Calculated properties

| formula | space group | system | functional | remark | surface energy σ [J m⁻²] |
|---|---|---|---|---|---|
| RbTlO | P4/nmm, No. 129 | (100) facet, 7.6 Å film | DFT (PBEsol) | - | 0.13 |
| Au2O3 | Fdd2 | (010) surface, 9.6 Å film | DFT (PBE) | doubtful: it includes the strain energy of another functional's geometry | 1.23 |
| HfTiO4 | C2/m | (001) surface, 6.5 Å film | CHGNet 0.3.0+D3(BJ) (machine-learned potential) | - | 0.67 |
| TaNbC2 | C2/m | (100) surface, 6.3 Å film | DFT (PBE) | doubtful: it includes the strain energy of another functional's geometry | 3.27 |
| LiMg$_{2}$Ag | Fm$\bar{3}$m, No. 225 | (110) facet, 4.7 Å film | DFT (PBE) | - | 0.74 |
| ordered Mg$_{0.5}$Zn$_{0.5}$Se | P6$_{3}$mc, No. 186 | (10$\bar{1}$0) facet, 10.8 Å film | PET-MAD-S 1.6 (machine-learned potential) | - | 0.53 |
| beta-Ge$_{3}$N$_{4}$ | P6$_{3}$/m, No. 176 | (0001) facet, 7.7 Å film | PW91 | doubtful: it includes the strain energy of another functional's geometry | 1.90 |
| NaMgF3 | Pnma | (001) surface, 5.3 Å film | PBEsol+D3(BJ) | doubtful: it includes the strain energy of another functional's geometry | 0.86 |
| ZrNb$_{3}$ | Cmmm, No. 65 | (010) facet, 7.2 Å film | ADP (force field) | - | 1.25 |
| AgCuS | Cmcm, No. 63 | (010) facet, 6.7 Å film | vdW-DF-cx | doubtful: it includes the strain energy of another functional's geometry | 0.64 |
| YNbSi$_{4}$ | Amm2, No. 38 | (010) facet, 5.5 Å film | PET-OMAD-S (machine-learned potential) | - | 1.77 |
| CaZrSb$_{2}$ | R$\bar{3}$m, No. 166 | (11$\bar{2}$0) facet, 6.3 Å film | DFT (PBE) | - | 0.89 |